Relaxed structures from a DFT study of Ru substituting for Cu at the Σ5 (310)[001] symmetric tilt grain boundary in θ-CuAl2

They can include metastable forms and reference structures, such as a clean host or a free molecule. Learned potentials proposed many of the starting structures, and made any amorphous part.

A bicrystal and its third vector (Al112Cu55Ru), relaxed in r2SCAN:
168
Lattice="9.5995 0 0.0013 -2.3999 9.4891 0.0069 0.0036 0.0204 26.7227" pbc="T T T"
Cu 1.187 1.056 -0.001
Cu 3.592 1.055 0
Cu 5.987 1.056 0.001
Cu 8.392 1.055 0.001
Al 4.791 6.386 0.009
Al -0.01 8.803 1.515
Al 4.788 8.801 1.519
Al 2.392 2.549 1.644
Al 7.191 2.546 1.651
Cu -1.182 4.74 1.985
Cu 1.165 4.739 1.987
Cu 3.618 4.74 1.987
Cu 5.965 4.738 1.986
Al -0.012 0.725 2.247
Al 4.792 0.727 2.248
Al 2.39 6.942 2.268
Al 7.187 6.942 2.27
Al -0.013 3.108 3.514
Al 4.791 3.11 3.516
Al -0.009 6.299 3.614
Al 4.792 6.293 3.62
Cu -1.207 8.554 3.784
Cu 1.185 8.559 3.794
Cu 3.593 8.554 3.789
Cu 5.984 8.555 3.8
Al 2.385 1.299 4.079
Al 7.188 1.299 4.088
Al 2.388 4.499 4.219
Al 7.189 4.501 4.218
Al 2.385 6.933 5.385
Al 7.181 6.928 5.392
Al -0.012 0.591 5.466
Al 4.787 0.598 5.463
Cu 1.186 2.826 5.738
Cu 3.585 2.831 5.726
Cu 5.991 2.833 5.741
Cu 8.386 2.833 5.738
Al -0.014 5.084 5.992
Al 4.788 5.08 6.011
Al -0.015 8.284 6.052
Al 4.786 8.286 6.056
Al 2.386 1.187 7.292
Al 7.182 1.181 7.294
Al 2.382 4.41 7.337
Al 7.184 4.421 7.354
Cu 1.192 6.646 7.628
Cu 5.973 6.646 7.639
Cu -1.214 6.665 7.614
Cu 3.585 6.666 7.612
Al 2.383 8.889 7.876
Al 7.186 8.896 7.877
Al -0.009 2.541 7.975
Al 4.786 2.55 7.962
Al -0.036 4.991 9.112
Al 4.761 4.986 9.187
Al -0.009 8.166 9.279
Al 4.784 8.201 9.272
Cu 3.581 0.9 9.539
Cu 1.196 0.93 9.563
Cu 8.381 0.917 9.559
Cu 5.982 0.955 9.562
Al 2.395 3.19 9.748
Al 7.2 3.18 9.735
Al 7.2 6.383 9.838
Al 2.405 6.378 9.874
Al -0.034 2.517 11.09
Al 4.771 2.555 11.107
Al 2.392 8.799 11.118
Al 7.176 8.757 11.119
Cu 1.106 4.754 11.343
Ru 3.552 4.726 11.401
Cu 6.095 4.742 11.397
Cu 8.365 4.742 11.386
Al 4.746 6.915 11.712
Al -0.049 6.954 11.738
Al 2.385 0.657 11.827
Al 7.186 0.716 11.843
Al 2.437 3.123 13.163
Al 2.406 6.081 13.329
Al -0.013 1.206 13.368
Al 4.8 1.187 13.367
Al 7.171 3.123 13.423
Al -0.009 4.234 13.388
Al 4.81 4.375 13.4
Al 7.215 6.113 13.401
Cu 1.198 8.421 13.361
Cu 5.983 8.431 13.355
Cu -1.218 8.462 13.373
Cu 3.59 8.468 13.372
Al 2.395 0.757 14.846
Al 7.192 0.703 14.893
Al -0.004 6.936 14.986
Al 4.778 6.977 15.03
Cu 1.233 4.768 15.356
Cu 3.576 4.786 15.416
Cu 6.02 4.787 15.393
Cu 8.371 4.767 15.375
Al -0.012 2.567 15.646
Al 4.785 2.579 15.617
Al 2.382 8.801 15.606
Al 7.188 8.796 15.606
Al 2.398 6.416 16.891
Al 7.199 6.411 16.895
Al 2.388 3.223 17.002
Al 7.189 3.217 16.997
Cu 3.583 0.966 17.147
Cu 1.198 0.957 17.151
Cu 5.988 0.968 17.16
Cu 8.385 0.962 17.161
Al -0.01 8.213 17.433
Al 4.79 8.227 17.457
Al 0.001 5.02 17.588
Al 4.801 5.025 17.622
Al -0.005 2.582 18.752
Al 4.791 2.582 18.76
Al 2.385 8.937 18.836
Al 7.194 8.937 18.841
Cu -1.202 6.698 19.104
Cu 1.192 6.696 19.1
Cu 3.595 6.705 19.115
Cu 5.994 6.702 19.112
Al 2.392 1.232 19.421
Al 7.189 1.232 19.425
Al 2.395 4.453 19.383
Al 7.191 4.452 19.378
Al -0.004 5.117 20.72
Al 4.795 5.112 20.717
Al -0.005 8.334 20.666
Al 4.797 8.337 20.672
Cu 1.194 2.868 20.988
Cu 3.592 2.865 20.993
Cu 5.996 2.867 20.993
Cu 8.392 2.869 20.989
Al -0.006 0.631 21.254
Al 4.794 0.631 21.254
Al 2.392 6.975 21.341
Al 7.194 6.973 21.341
Al 2.396 4.538 22.505
Al 7.195 4.538 22.507
Al 2.393 1.338 22.641
Al 7.195 1.338 22.642
Cu -1.201 8.595 22.931
Cu 1.192 8.599 22.929
Cu 3.599 8.595 22.936
Cu 5.99 8.598 22.933
Al -0.003 6.338 23.104
Al 4.798 6.336 23.101
Al -0.005 3.151 23.207
Al 4.795 3.152 23.209
Al -0.004 0.766 24.474
Al 4.797 0.766 24.478
Al 2.394 6.984 24.457
Al 7.194 6.984 24.455
Cu -1.176 4.782 24.735
Cu 1.172 4.779 24.732
Cu 3.624 4.783 24.735
Cu 5.971 4.781 24.736
Al 2.398 2.59 25.076
Al 7.196 2.591 25.078
Al -0.005 8.844 25.204
Al 4.796 8.842 25.209
Al -0.005 3.411 26.72
Al 4.795 3.411 26.722
Al 2.395 5.238 26.723
Al 7.195 5.246 26.723
Al -0.001 6.405 26.716
Al 2.39 8.323 26.725
Al 7.189 8.323 26.724
